With rev-vdW-DF2, we obtain for atomic O adsorbed on Rh(111) precovered with 6.0 CO per nm² (1.01 nm² cell) a sum of net atomic Bader charges over the adsorbate of -0.70 e, a work function change upon adsorption, ΔΦ of 0.05 eV and an ω_max of the adsorbate (harmonic) of 495 cm⁻¹. With hybrid DFT (HSE06), we obtain for P migration by the interstitial mechanism in CuAu-I ordered InGaAs2 [P-4m2] (an ordered alloy, path: the lowest for long-range travel within one plane, charge +1) (remark: a rival form or path lies close; not checked against measurements) a migration volume ΔV_m = ∂E_m/∂P of -4.0 Å^3, a rate of change of the diffusion barrier with equibiaxial tensile strain in the (001) plane of 98 meV/%, a min. dE_m/dε over orientations (uniaxial stress ∥ [100], tetragonal cell, tensile ε > 0) of 33 meV/% and a maximum strain derivative of the migration barrier over orientations, for tensile strain under uniaxial stress along [100] of the tetragonal cell of 64 meV/%. With hybrid DFT (HSE06), we obtain for interstitial N2 in a-InGaZnO with In:Ga:Zn = 2:1:1 (void-adjacent site where it sits as molecular N2 in charge state 0, neither N bonded to a metal, E_F at the CBM, relative to N2 gas) (remark: a learned potential made the glass; not checked against measurements; without dispersion; one site in one model) a defect formation energy, q = 0 of 1.41 eV. Calculations on an O atom (bonded to 1 In, 1 Ga and 2 Zn; 2.98 Å from the defect) at an O vacancy holding one H (charge +1; as H on metal; the missing O was bonded to 1 In, 1 Ga and 2 Zn; nearest metals Zn at 1.7 Å, Zn at 1.9 Å, Ga at 2.2 Å, In at 2.5 Å and Zn at 3.1 Å) in amorphous InGaZnO4 with a low mass density of 4.75 g cm⁻³ with HSE06 on r²SCAN geometries (remark: such values missed their lab check; a learned potential made the glass) yield an electric quadrupole coupling constant C_Q of the O-17 nucleus of 3.11 MHz. With HSE06 + Boltzmann transport with a constant mean free path, we obtain for LaAuBi2 [P4/nmm, #129] (relaxed using the r2SCAN functional) (remark: the same calculation in r2SCAN missed its lab check; without dispersion, so weakly bound layers or chains may lie too far apart; may not be converged; so anisotropic that a polycrystal's value can lie far from the mean) a 1/(e·abs(mean R_H)) at 295 K of 10.9 ×10²² cm⁻³ and a Hall mobility at 295 K normalized to a 1 nm mean free path of 0.263 cm² V⁻¹ s⁻¹. Calculations on the reaction O-H* + WCl5 → O-WCl4* + HCl at a full inhibitor layer of (dimethylamino)trimethylsilane (bound by SiMe3(NMe2) + H* → SiC3H9* + C2H7N; 2.8 per nm²) on a-SiO2 with an OH site density of 4.1 sites/nm² (supercell area 1.45 nm², p_gas = 10 Pa) with transition-state theory on optB88-vdW//r²SCAN+rVV10 (remark: not checked against measurements; one patch of a glass that a learned potential made; the slab has a lower form; with estimated vibrations) yield a common logarithm of the net per-site reaction rate in s⁻¹ at 250 °C, competition from other reactions ignored of -15.5, a common logarithm of the net per-site reaction rate in s⁻¹ at 400 °C, competition from other reactions ignored of -12.1 and a common logarithm of the net per-site reaction rate in s⁻¹ at 550 °C, competition from other reactions ignored of -9.9. Calculations on SiH2N(CH3)2 adsorbate on the silicon-terminated (112) face of tetragonal-phase WSi2 with optB88-vdW//rev-vdW-DF2 (remark: the same calculation in rev-vdW-DF2 missed its lab check) yield a formation energy w.r.t. CH4(g) + NH3(g) + SiH4(g) + H2(g) of -0.18 eV. With HSE06+rVV10 on r²SCAN+rVV10 geometries, we obtain for single Hf atom on unsupported 1H-phase MoS2 monolayer with one Mo atom removed (as adsorbed, periodic sheet model with 80 atoms) an E_HOMO − E_vac (atom side) of -6.31 eV and a lowest unoccupied level relative to vacuum on the atom side of -5.65 eV. Calculations on a recoiling C atom in C [Fd-3m] (bonded to 4 C, 184-atom cell at 0 K, kicked along [-1 -0.48 0.9], 16° from pointing at a bonded neighbour, on a line that passes 0.4 Å from the C atom 1.5 Å ahead, one trajectory after a recoil of 56.3 eV) with r²SCAN molecular dynamics yield a recoil atom kinetic energy after 24.69 fs of 1.15 eV, a recoil atom kinetic energy after 35.97 fs of 0.47 eV, a recoil atom kinetic energy after 53.67 fs of 0.85 eV, a recoil atom kinetic energy after 79.98 fs of 5.89 eV, a recoil atom kinetic energy after 121.56 fs of 0.50 eV and a recoil atom kinetic energy after 180.85 fs of 0.03 eV. Calculations on a freestanding 1.88-nm-thick (110)-oriented thin film of CoSi2 [Fm-3m, #225] (number of atomic layers N = 10) with DFT (r2SCAN) yield an optimized spacing between layers 1 and 2, counted from the top surface of 1.830 angstrom, an optimized spacing between layers 2 and 3, counted from the top surface of 1.888 angstrom and an optimized spacing between layers 3 and 4, counted from the top surface of 1.872 angstrom. Calculations on an O atom (bonded to 1 Ga and 2 Zn at 1.84 to 1.94 Å) in amorphous Ga-Zn oxide (Ga:Zn = 1:2) (defect-free, quenched sample 2) with HSE06 on r²SCAN geometries (remark: such values missed their lab check; a learned potential made the glass) yield an electric quadrupole coupling constant C_Q of the O-17 nucleus of 6.09 MHz. With ωB97M-V//ωB97X-D3(BJ), we obtain for the gas-phase electron–IrHF3 collision process yielding the IrF3⁺ fragment ion, a neutral H atom and 2 free electrons (remark: not checked against measurements; includes a large, rough spin-orbit shift; a ground state's spin is unsure) a thermodynamic threshold (T = 0 K) of 13.29 eV. Calculations on the ionizing collision of an electron with a free LaO(OH) molecule producing La(OH) + O⁺ + 2e with ωB97M-V//ωB97X-D3(BJ) (remark: not checked against measurements) yield a thermodynamic threshold (T = 0 K) of 20.90 eV. With rev-vdW-DF2, we obtain for Mo(CO)6 on bare θ-phase TaN(0001) terminating in Ta (intact molecule, surface coverage 1.12 nm^-2) (remark: the same calculation in r2SCAN+rVV10 missed its lab check; partly dissociated, with a bond stretched by over 18%; the surface is metastable, as it has a lower form; at best metastable, as a reacted form is lower in r2SCAN+rVV10) an E_slab+ads − E_slab − E_ads,free of -7.42 eV. With B2GP-PLYP-D3(BJ)//ωB97X-D3(BJ), we obtain for the gas-phase dissociative ionization e⁻ + SiFBrI → SiFI⁺ + Br + 2 e⁻ (remark: not checked against measurements) a thermodynamic threshold (T = 0 K) of 11.51 eV. With r²SCAN+rVV10, we obtain for an unsupported 8-cation-layer (110) slab cleaved from ferroelectric o-Hf0.5Zr0.5O2 (Pca21) (3 H2O adsorbed for every 37 Å² of each face, alternately stacked Hf and Zr planes, polar direction parallel to c) (remark: not checked against measurements) a cation layer 1 effective coordination number (layers numbered from the surface, mean of top and bottom) of 6.7, a cation layer 2 effective coordination number (layers numbered from the surface, mean of top and bottom) of 6.6, a cation layer 3 effective coordination number (layers numbered from the surface, mean of top and bottom) of 6.8 and a cation layer 4 effective coordination number (layers numbered from the surface, mean of top and bottom) of 6.7. With hybrid DFT (HSE06), we obtain for the (v_Si + O_i) complex in 4H-SiC (4H polytype, charge +1, spin 1/2, on the hexagonal site of Si, about Cs symmetry, nucleus: Si with 4 C at 1.88 to 1.89 Å, 4.59 Å from the atom with the most spin) (remark: a lower, rearranged state exists) an integrated spin magnetization in the atom's Voronoi volume of 0.006 electrons, a s contribution to the site's PAW-sphere spin magnetisation of 0.001 electrons, an integrated p spin density inside the atomic PAW sphere of 0.003 electrons and an atomic d spin population ρ_d (PAW sphere) of 0.001 electrons. With RPBE ΔSCF on r²SCAN+rVV10 geometries, we obtain for a surface Co atom (bonded to 9 Co, and to C and N of the adsorbate; level with the adsorbate-free surface's top heavy atom) beside the adsorbed product of the step aniline → NHPh* + H* (aniline dissociates at a bond to H) on adsorbate-free Co(0001) (surface coverage 1.19 nm⁻²) (remark: its lab check passed, but had no case like this; its calibration, in a metal, may not carry over; the product may have lower forms; about the mean of a spin-split line) a BE(Co 2p3/2) relative to the Fermi edge with single-line experimental calibration of 778.13 eV. With transition-state theory on HSE06-D3(BJ)//r²SCAN+rVV10, we obtain for the reaction SiH3CH3(g) → SiH3* + CH3* (dissociative adsorption; SiH3 goes to the Ge atom and CH3 to the Si atom) at the two atoms of one dimer (bare Si and bare Ge) on H/Si(001)-(2×1), H-covered everywhere but the reaction site (surface cell area 2.36 nm²) (remark: r2SCAN+rVV10 missed its lab check on barriers) a base-10 logarithm of the per-site rate (s⁻¹, per free site) of barrier crossing from the gas at 1 Torr and 400 °C of -4.3, a base-10 logarithm of the per-site rate (s⁻¹, per free site) of barrier crossing from the gas at 1 Torr and 600 °C of -3.0, a base-10 logarithm of the per-site rate (s⁻¹, per free site) of barrier crossing from the gas at 1 Torr and 800 °C of -2.0, a base-10 logarithm of the per-site rate (s⁻¹, per free site) of barrier crossing from the gas at 1 Torr and 1000 °C of -1.4, a log10 k (s⁻¹) for barrier crossing from the adsorbed state, 400 °C of 1.9 and a log10 k (s⁻¹) for barrier crossing from the adsorbed state, 600 °C of 4.2. With RPBE//rev-vdW-DF2, we obtain for the reaction RuO(EtCp)* → RuO* + (EtCp)* on Ru(10-15) (remark: the barrier may be too low, as DFT didn't follow the whole path) a forward barrier E_a,fwd, referenced to the adsorbed reactant of 0.18 eV. With DFT-PBEsol, we obtain for Sc/Ta co-substituted Pca2₁ HfO2 (Sc on 3.12% of cation sites, Ta on 3.12% of cation sites) (0 GPa, one Hf30ScTaO64 quasirandom supercell, spatially uniform +P to −P switching, tetragonal pathway) (remark: the same calculation in r2SCAN+rVV10 missed its lab check; real films switch at far lower fields) an E_c,int from the path's maximum slope, forward direction of 17.6 MV/cm and a theoretical intrinsic coercivity from the steepest slope of the polarization-reversal path, backward of 19.4 MV/cm. Calculations on the reaction PH2* → PH* + H* on Ru/Si-terminated CsCl-type RuSi(110) with harmonic transition-state theory on RPBE//rev-vdW-DF2 yield a log₁₀ of the forward rate constant k_f (s⁻¹) at 200 °C of 5.1, a log₁₀ of the forward rate constant k_f (s⁻¹) at 300 °C of 6.5, a log₁₀ of the forward rate constant k_f (s⁻¹) at 400 °C of 7.4 and a log10 of the reverse rate constant in s⁻¹ at 300 °C, per site at unit coverages of 8.9. Calculations on a Cu_Zr center in monoclinic ZrO2 (charge 0, spin 1/2, about C1 symmetry, nucleus: Zr with 7 O at 2.08 to 2.18 Å, 2.08 Å from the atom with the most spin) with r²SCAN on HSE06 geometries yield an integrated spin magnetization in the atom's Voronoi volume of -0.019 electrons. Calculations on splitting of chemisorbed CH3Br into adsorbed CH3 and a bromine adatom on Si-terminated MoSi2(112) with the tetragonal structure with rev-vdW-DF2 (remark: not checked against measurements) yield a reaction energy relative to isolated adsorbed species, without coadsorbate interactions of -2.27 eV.